DFT results

compound, symmetry, method, B0 [GPa]
Cr₈Fe₃MgO₁₆, "P4̄m2, #115", r2SCAN+U, 191